clean Si(001)-(2×1) surface, band of the bend of SiH bonded to three Si (2 modes per cell) at the reacting site after the step SiH2Cl2(g) → SiHCl2* + H* (at the two atoms of one dimer (bare Si and bare Si)), 2.4 nm² cell by r2SCAN+rVV10 (remark: the product may have lower forms) → intensity-weighted ⟨ν̃_harm⟩ 618 cm⁻¹, harmonic wavenumber after deuteration (H → D) 462 cm⁻¹